Sc₂RuZn₄ in P4/nmm by DFT-r2SCAN => density of states within about 0.4 eV of the Fermi level 0.245 states/eV per atom
PtPd₂Au in C2/m, substitutional indium on the gold site (In_{Au}), 1 of 9 replaced by DFT-r2SCAN => density of states within about 0.4 eV of the Fermi level 1.152 states/eV per atom
Pd2B in Pnnm by optB88-vdW => density of states within about 0.4 eV of the Fermi level 0.272 states/eV per atom
Ba₆Ga₅N in R3̄c, neutral nitrogen-on-gallium antisite defect (N_{Ga}) (4-fold site), supercell size: 24 atoms by DFT-PBEsol => density of states within about 0.4 eV of the Fermi level 0.558 states/eV per atom
AsP₃ in R3m by HSE06+D3(BJ) => density of states within about 0.4 eV of the Fermi level 0.103 states/eV per atom
Ti₂SnS₂SeTe₃ in P1 by DFT (LDA) => density of states within about 0.4 eV of the Fermi level 0.456 states/eV per atom
Pd₄Cu₅ in Immm, neutral copper-on-palladium antisite defect (Cu_{Pd}), supercell size: 27 atoms by DFT-r2SCAN => density of states within about 0.4 eV of the Fermi level 0.446 states/eV per atom
Ga₃Al₅N₇As in Cm, neutral vacancy on the aluminum sublattice (V_{Al}) (site 5 of 5), supercell size: 32 atoms by DFT-r2SCAN => density of states within about 0.4 eV of the Fermi level 0.215 states/eV per atom
ZnCuW₂S₈ in C2 by r2SCAN+rVV10 => density of states within about 0.4 eV of the Fermi level 0.318 states/eV per atom, energy of mixing from ZnWS4 and CuWS4 in the C2/c structure 5.817 meV/atom
Ag₇Cu in I4/mmm by DFT-HSE06 => density of states within about 0.4 eV of the Fermi level 0.239 states/eV per atom
BaCu₃S₃ in R3̄, neutral sulfur-on-copper antisite defect (S_{Cu}), supercell size: 28 atoms by DFT-PBEsol => density of states within about 0.4 eV of the Fermi level 0.580 states/eV per atom
NaBa₂Ta₃O₉ in P3̄m1, neutral vacancy on the tantalum sublattice (V_{Ta}) (site 1 of 2), supercell size: 30 atoms by rMGGAC => density of states within about 0.4 eV of the Fermi level 0.405 states/eV per atom
TaW7As8 in Cm by vdW-DF2 => density of states within about 0.4 eV of the Fermi level 0.489 states/eV per atom
Zr₃NbCo₈ in Cm, neutral vacancy on the zirconium sublattice (V_{Zr}) (next to 12 Co and 4 Zr), supercell size: 36 atoms by HSE12s => density of states within about 0.4 eV of the Fermi level 0.702 states/eV per atom
Zr₂WMoS₈ in Pm by rVV10 => density of states within about 0.4 eV of the Fermi level 0.603 states/eV per atom
Sr4Au5Ge3 in Cm by SOGGA => density of states within about 0.4 eV of the Fermi level 0.349 states/eV per atom
NbNiSi2 in P4/nmm, neutral Si-on-Nb antisite, 32-atom cell by DFT (LDA) => density of states within about 0.4 eV of the Fermi level 0.570 states/eV per atom, largest spin moment on one atom 0.001 μB
Mg2YAg in Cmcm, neutral Mg vacancy, 32-atom cell by DFT-HSE06 => density of states within about 0.4 eV of the Fermi level 0.528 states/eV per atom
Sr₂Ag₄In₃Al in P4̄m2, neutral silver-on-indium antisite defect (Ag_{In}) (4-fold site), supercell size: 30 atoms by DFT-PBEsol => density of states within about 0.4 eV of the Fermi level 0.493 states/eV per atom
La2Ni4SbAs3 in P-4m2, Pb substituting for Sb, 1 in 4 by r2SCAN+SOC => density of states within about 0.4 eV of the Fermi level 0.539 states/eV per atom
Hf₂IrNi₃Si₄ in P4̄m2 by optB88-vdW => density of states within about 0.4 eV of the Fermi level 0.352 states/eV per atom
Ta₂PdS₆ in C2/m by optB88-vdW => density of states within about 0.4 eV of the Fermi level 0.121 states/eV per atom
CaY2HfP4 in P2/m, neutral Y vacancy (site 2 of 2), 32-atom cell by r2SCAN+SOC => density of states within about 0.4 eV of the Fermi level 0.342 states/eV per atom
YSc2Rh3 in P4/mmm by r2SCAN+SOC => density of states within about 0.4 eV of the Fermi level 0.415 states/eV per atom
Si₂GeC₂ in Cm by DFT-PBEsol => density of states within about 0.4 eV of the Fermi level 0.093 states/eV per atom, energy of mixing from Ge3C2 and Si3C2 in the Imm2 structure -34.05 meV/atom
A15 Ti₃Au, substitutional cobalt on the gold site (Co_{Au}), Co doping level: 12.5% by DFT-PBEsol => density of states within about 0.4 eV of the Fermi level 1.130 states/eV per atom
Y2Pd6Si in R-3m by optB86b-vdW => density of states within about 0.4 eV of the Fermi level 0.372 states/eV per atom
C15 NbCr2 in Fd-3m by r2SCAN+rVV10 => density of states within about 0.4 eV of the Fermi level 1.041 states/eV per atom
TiAl₇ in C2/m, substitutional niobium on the titanium site (Nb_{Ti}), 1 of 9 replaced by DFT-r2SCAN (remark: doubtful) => density of states within about 0.4 eV of the Fermi level 0.459 states/eV per atom
Ti₃CoAl₈ in P2/m by DFT (LDA) => density of states within about 0.4 eV of the Fermi level 0.492 states/eV per atom
Y₄Co₄Ga in C2/m, neutral vacancy on the cobalt sublattice (V_{Co}) (10-fold site), supercell size: 27 atoms by DFT-HSE06 => density of states within about 0.4 eV of the Fermi level 0.541 states/eV per atom
CaYPd₅Ge₂ in P4/mmm by DFT-r2SCAN => density of states within about 0.4 eV of the Fermi level 0.461 states/eV per atom